DFT results

- ordered MoS0.75Te1.25 (Pm, No. 6), nanosheet, 1 monolayer: PBE+D3(BJ) D(E) averaged from about 0.2 eV below to about 0.2 eV above EF 0.344 states/eV per atom
- ZrWC2(11-20) surface (P-6m2, No. 187), 7.7-Å-thick slab: DFT-r2SCAN D(E) averaged from about 0.2 eV below to about 0.2 eV above EF 0.529 states/eV per atom
- SnGe (R-3m): DFT (LDA) D(E) averaged from about 0.2 eV below to about 0.2 eV above EF 0.171 states/eV per atom, Fermi-surface average of vF 5.365 10⁵ m/s
- titanium phosphide(11-20) surface (P63/mmc, No. 194), 5.2-Å-thick slab: DFT (LDA) D(E) averaged from about 0.2 eV below to about 0.2 eV above EF 0.616 states/eV per atom